Calculated properties

We ran r²SCAN on ScAlP2 (P3m1) and found that its hole effective mass m_h* harmonically averaged over directions is 2.129 m0.
We ran PBEsol on the barium chloride BaCl₂ (Pnma, No. 62) (-1.5% (100) biaxial strain) and found that its hole effective mass m_h* harmonically averaged over directions is 1.220 m0, its energy difference ΔE with respect to the unstrained lattice is 2.555 meV atom⁻¹ and its mean in-plane stress σ_∥ (positive = tensile) is -0.935 GPa.
We ran r²SCAN on Na2CO3 (C2/m) and found that its hole effective mass m_h* harmonically averaged over directions is 3.039 m0.
When the silver sodium chloride AgNaCl₂ (R3̄m, No. 166) is calculated with PBEsol (remark: doubtful), the hole effective mass m_h* harmonically averaged over directions is 1.380 m0.
When LiF (Fm-3m) is calculated with LDA (remark: doubtful), the hole effective mass m_h* harmonically averaged over directions is 2.258 m0.
We ran WC on the lithium bismuth oxide LiBiO₃ (R3̄c, No. 167) (remark: doubtful) and found that its hole effective mass m_h* harmonically averaged over directions is 2.867 m0.
When LiZnPO₄ (I4̄, No. 82) is calculated with PBEsol, the hole effective mass m_h* harmonically averaged over directions is 2.703 m0.
When the indium gallium zinc oxide InGaZnO₄ (R3m, No. 160) (+2% axial strain along [112̄0] at fixed cross-section) is calculated with AM05 (remark: doubtful), the hole effective mass m_h* harmonically averaged over directions is 1.000 m0.
When Ga4AlP5 (Imm2) is calculated with GLLB-SC, the hole effective mass m_h* harmonically averaged over directions is 0.265 m0.
When Na₂Zn₂CSe (P4mm, No. 99) (uniaxial strain ∥ [001]: +2.4%) is calculated with RPBE+D3, the hole effective mass m_h* harmonically averaged over directions is 0.807 m0.
When Ga4AlPAs4 (R3m) is calculated with PBEsol, the hole effective mass m_h* harmonically averaged over directions is 0.125 m0.
We ran PBEsol on Ge₂ZrTiO₆ (P4/mmm, No. 123) (remark: doubtful) and found that its hole effective mass m_h* harmonically averaged over directions is 1.531 m0.